DFT results

| compound | space group | system | method | remark | result | measured |
|---|---|---|---|---|---|---|
| RhNi5Al6 | P4/mmm | - | GGA-PBEsol | - | density of states within about 0.4 eV of the Fermi level 0.406 states/eV per atom | - |
| YSi2TaO8 | I-4m2 | neutral point defect V_Si (site 2 of 2), 36-atom host supercell, chemical potentials taken from the elemental phases | GGA-PBE | - | formation energy 13.51 eV | - |
| L12 Ni3Fe | Pm-3m | (111) surface, 6.0 Å film | GGA-PBEsol | - | work function 5.18 eV | - |
| half-Heusler NbRuSb | F-43m | (1 1 0) face, 6.6-Å-thick slab | revPBE | - | work function 3.77 eV | - |
| Hf4TiN5 | I4/mmm | - | GGA-PBEsol | - | volume 11.1 Å³/atom | - |
| ThRu2Ge2 | I4/mmm | Bi substituting for Ge, 1 in 10 | GGA-PBEsol | - | density of states within about 0.4 eV of the Fermi level 0.493 states/eV per atom | - |
| Sc4COCl4 | - | neutral point defect V_Cl (site 1 of 2) in a sheet, 20-atom host supercell, chemical potentials taken from the elemental phases | PW91 | doubtful: it includes the strain energy of another functional's geometry | formation energy 4.12 eV | - |
| Cs2PtC2 | P-3m1 | point defect Au_Pt, 1/6 substitution | GGA-PBEsol | - | lattice constant a 5.611 Å; lattice constant c 5.210 Å; mean distance from the doped site to its 2 nearest neighbours 1.976 Å; change in volume per atom 0.851 % | - |
| HfSiO4 (hafnium orthosilicate) | Cmmm | - | mBJ | - | computed band gap 3.51 eV | HfSiO4 (amorphous): band gap = 6.0 eV |
| Ti2SiGe | Pmmm | point defect Ga_Si, 1/8 substitution | GGA-PBEsol | - | lattice constant a 3.647 Å; lattice constant b 3.779 Å; lattice constant c 4.322 Å; mean distance from the doped site to its 12 nearest neighbours 2.784 Å; change in volume per atom 0.264 % | - |
| NiCu | P-6m2 | - | MEAM (force field) | - | volume 11.4 Å³/atom | - |
| ZrSnS4 | Imma | (1 1 0) face, 7.6-Å-thick slab | GGA-PBE | doubtful: it includes the strain energy of another functional's geometry | surface energy 0.31 J/m2 | - |